Task: estimate the rev-vdW-DF2 result for the band of the symmetric C-H stretch of CH3 bonded to O (2 modes per cell) at the reacting site after the step Si-H* + Si(nPr)(OMe)3 → Si-Si(nPr)(OMe)2* + MeOH on H/Si(100)-(2×1) at 1 ML coverage (one H on each dimerized Si) (A$_{cell}$ = 1.2 nm²) (remark: not checked against measurements; the product may have lower forms).
Answer: IR band intensity per simulation cell (electric field along the surface normal) 28 km/mol

Q: What does rev-vdW-DF2 give for the band of the O-H stretch of hydrogen-bonded OH bonded to Si (the 3rd highest in wavenumber of 3 such; one mode per cell) at the reacting site before the step O-H* + HfCl4 → O-HfCl3* + HCl on amorphous SiO2 with 4.1 OH per nm² (1.5 nm² cell) (remark: not checked against measurements; one small patch, and a learned potential made the glass)?
A: The IR band intensity per simulation cell (electric field along the surface normal) is 31 km/mol.